DFT results

compound  symmetry  case  functional  remark  result
WSi2  I4/mmm  interstitial C, another low site, C next to 2 W and 4 Si, 1.61 Å from the nearest ideal W site  DFT-r2SCAN  not checked against measurements  relative energy (above r2SCAN's most stable site, which has C next to 3 Si and 2 W; without zero-point energy) 0.02 eV
RhAl  Pm-3m  interstitial He, another low site, He next to 1 Al, 1.05 Å from the nearest ideal Al site  PBEsol on rescaled r2SCAN geometries  not checked against measurements  relative energy (above r2SCAN's most stable site, which has He next to 1 Al and 1 Rh; without zero-point energy) 0.03 eV
trinickel silicide  Pm-3m  I interstitial defect (I_i), another low site, I takes a site of Si and pushes that atom out, I next to 12 Ni, host Si/Ni displaced off the lattice sites, 0.02 Å from the nearest ideal Si site  r2SCAN+rVV10 on rescaled r2SCAN geometries  not checked against measurements; the lowest interstitial has a host atom off its site, which may take a high barrier to reach; the whole cell distorts with the interstitial, so it may depend much on the cell's size; the small cell strains the interstitial, raising its energy  relative energy (above r2SCAN's most stable site, which has I next to 12 Ni, host Ni/Si displaced off the lattice sites; without zero-point energy) 0.08 eV
diniobium nitride  P-31m  F interstitial defect (F_i), other low-energy F position, 6 Nb + 8 N coordination, distance to nearest ideal Nb site 2.18 Å  RPBE on rescaled r2SCAN geometries  not checked against measurements  relative energy (above r2SCAN's most stable site, which has F next to 4 Nb and 3 N; without zero-point energy) 0.33 eV
rhodium silicide  Pnma  Br interstitial defect (Br_i), alternative low-energy site, Br kicks out a host Si atom and occupies its site, coordinated by 6 Rh and 3 Si, 0.09 Å from the nearest ideal Si position, with host Si displaced off-lattice  DFT-r2SCAN  not checked against measurements; the lowest interstitial has a host atom off its site, which may take a high barrier to reach; the small cell strains the interstitial, raising its energy  relative energy (above r2SCAN's most stable site, which has Br next to 6 Rh and 4 Si, host Si displaced off the lattice sites; without zero-point energy) 0.08 eV
titanium carbide  Fm-3m  N interstitial defect (N_i), alternative low-energy site, N kicks out a host C atom and occupies its site, coordinated by 6 Ti and 1 C, 0.17 Å from the nearest ideal C position, with host C displaced off-lattice  r2SCAN+rVV10 on rescaled r2SCAN geometries  not checked against measurements; the lowest interstitial has a host atom off its site, which may take a high barrier to reach  relative energy (above r2SCAN's most stable site, which has N next to 6 Ti, host C displaced off the lattice sites; without zero-point energy) 0.18 eV
dititanium nitride  P42/mnm  Br interstitial defect (Br_i), a further low-energy position, kick-out configuration with Br in place of N and host N off its regular sites, Br neighboring 6 Ti and lying 0.04 Å off the closest ideal N site  RPBE on rescaled r2SCAN geometries  not checked against measurements  relative energy (above r2SCAN's most stable site, which has Br next to 8 Ti and 4 N; without zero-point energy) 0.00 eV
tantalum carbide  Fm-3m  Ar interstitial defect (Ar_i), alternative low-energy site, Ar kicks out a host C atom and occupies its site, coordinated by 6 Ta and 6 C, 0.40 Å from the nearest ideal C position, with host C displaced off-lattice  r2SCAN+rVV10 on rescaled r2SCAN geometries  not checked against measurements; the small cell strains the interstitial, raising its energy  relative energy (above r2SCAN's most stable site, which has Ar next to 6 C and 6 Ta, host C displaced off the lattice sites; without zero-point energy) 0.08 eV
NbC  Fm-3m  interstitial Cl, another low site, Cl takes a site of C and pushes that atom out, Cl next to 6 Nb and 7 C, host C displaced off the lattice sites, 0.12 Å from the nearest ideal C site  PBEsol on rescaled r2SCAN geometries  not checked against measurements; the small cell strains the interstitial, raising its energy  relative energy (above r2SCAN's most stable site, which has Cl next to 6 Nb and 6 C, host C displaced off the lattice sites; without zero-point energy) 0.50 eV
nickel monosilicide  Pnma  O interstitial defect (O_i), other low-energy O position, 2 Si + 1 Ni coordination, distance to nearest ideal Si site 1.32 Å  DFT-r2SCAN  not checked against measurements  relative energy (above r2SCAN's most stable site, which has O next to 1 Si and 3 Ni; without zero-point energy) 0.16 eV
molybdenum mononitride  Pnma  B interstitial defect (B_i), another low-energy configuration, B with 3 neighboring N, 1.65 Å from the closest N site of the perfect crystal  DFT-r2SCAN  not checked against measurements  relative energy (above r2SCAN's most stable site, which has B next to 1 N, host N displaced off the lattice sites; without zero-point energy) 0.14 eV
Nb4N3  I4/mmm  O interstitial defect (O_i), another low-energy configuration, O with 6 neighboring Nb, 2.07 Å from the closest Nb site of the perfect crystal  RPBE on rescaled r2SCAN geometries  not checked against measurements; the lowest interstitial has a host atom off its site, which may take a high barrier to reach  relative energy (above r2SCAN's most stable site, which has O next to 6 Nb, host N displaced off the lattice sites; without zero-point energy) 0.17 eV